Calculated properties

NiBi3 [Pnma], r2SCAN structure, axes b < a < c | r2SCAN (remark: without dispersion, so weakly bound layers or chains may lie too far apart) | (ρ₀λ)_a, constant mean free path 41.7 ×10⁻¹⁶ Ω m² | (ρ₀λ)_b, constant mean free path 13.2 ×10⁻¹⁶ Ω m² | resistivity–mean free path product for transport along c, constant-λ approximation 33.9 ×10⁻¹⁶ Ω m² | resistivity times electron mean free path (same λ for all states, from the directional mean of the conductivity) 23.2 ×10⁻¹⁶ Ω m²
near-interfacial V_O in an amorphous Al₂O₃/SiO₂ bilayer, both layers amorphous, interface 1, depth 1.7 Å into a-SiO₂, 2 silicon neighbors | HSE06 (remark: one site in one model; not converged with the cell's size; this method missed its lab check) | thermodynamic transition level ε(+2/0) relative to the valence band maximum of amorphous Al₂O₃ 2.71 eV | CTL (+2/0) depth below the a-Al₂O₃ CBM 2.73 eV | thermodynamic transition level ε(+2/0) relative to the valence band maximum of amorphous SiO₂ 3.23 eV | CTL (+2/0) depth below the a-SiO₂ CBM 4.24 eV